DFT results

Q: What does r²SCAN give for an O atom (bonded to 2 In and 1 Ga; 3.59 Å from the defect) at an O vacancy with one H 2.7 Å away (charge -1; as H on metal; the missing O was bonded to 3 In; the metals nearest to the vacant site are Ga at 1.6 Å, In at 2.1 Å, In at 2.1 Å, In at 2.2 Å and In at 3.9 Å) in amorphous phase of In-Ga-Zn-O with 10:1:1 cation stoichiometry (remark: not checked against measurements; a learned potential made the glass; it may ionize in a larger cell; metals trap two of the electrons, and in HSE06 such forms are almost never as stable as charge +1; without the cell's charged background, about 0.2 eV higher per unit of positive charge; with the core hole its sign may differ)?
A: The initial-state contribution to the O 1s binding energy shift from the average over O atoms in the defect-free film is 0.15 eV and the initial-state O 1s core-level shift (CLS) from the same atom's binding energy in the pristine structure is -0.01 eV.

Q: What does RPBE//r2SCAN+rVV10 give for the etch step (*N)2SiF2 + H2O(g) → (*N)SiF2(OH) + *NH (H2O breaking the Si-N back bond; once the site has reacted with 1 HF; the site also has a dative bond to *NH2) on β-phase Si3N4 (0001) surface functionalized with fluorine at 6.0 atoms/nm² and NH at 6.0 groups/nm² (lateral cell size: 1.50 nm²) (remark: r2SCAN+rVV10 missed its lab check on barriers; a higher saddle may lie on the way; a lower path may exist)?
A: The E_act (adsorbed reactants → TS) is 1.43 eV and the transition state energy ETS referenced to the free reactants is 1.33 eV.